DFT results

crystal	system	theory	remark	result
bare Cu(111)	H2O adsorbed on a full inhibitor layer of butyl(dimethylamino)dimethylsilane (bound by SiMe2(nBu)(NMe2) → SiC8H20N* + ½ H2; 1.3 per nm²), 1.48 nm² cell, gas at 10 Pa	transition-state theory on rev-vdW-DF2//r²SCAN+rVV10	r2SCAN+rVV10 missed its lab check on layers' densities and losses	log10 of the equilibrium fractional coverage by the intact molecule, ignoring reactions (250 °C) -6.4
amorphous HfO2 surface bearing 6.7 OH groups per nm²	HfCl4 adsorbed on a full inhibitor layer of butylamine (bound by BuNH2 + OH* → C4H10N* + H2O; 4.2 per nm²), 1.19 nm² cell, gas at 10 Pa	transition-state theory on r²SCAN+rVV10	not checked against measurements; it binds more strongly between the inhibitors; one patch of a glass that a learned potential made; rates may be too high at low temperature; with estimated vibrations	log10 of the equilibrium fractional coverage by the intact molecule, ignoring reactions (250 °C) -6.7
bare Ru(0001)	HfCl4 adsorbed on a full inhibitor layer of butyltrihydroxysilane (bound by Si(nBu)(OH)3 → SiC4H11O3* + ½ H2; 5.1 per nm²), less one molecule per cell,, 1.57 nm² cell, gas at 10 Pa	transition-state theory on optB88-vdW//r²SCAN+rVV10	not checked against measurements; it binds more strongly between the inhibitors; the reference layer relaxed to a lower form; with estimated vibrations	log10 of the equilibrium fractional coverage by the intact molecule, ignoring reactions (250 °C) -7.9
amorphous SiO2 with 4.1 OH per nm²	MoCl5 adsorbed on a full inhibitor layer of octylphosphonic acid (bound by OctPO3H2 + OH* → PC8H18O3* + H2O; 4.1 per nm²), less one molecule per cell,, 1.45 nm² cell, gas at 10 Pa	transition-state theory on r²SCAN+rVV10	not checked against measurements; one patch of a glass that a learned potential made; the reference layer relaxed to a lower form; the slab has a lower form; with estimated vibrations	log10 of the equilibrium fractional coverage by the intact molecule, ignoring reactions (400 °C) -7.7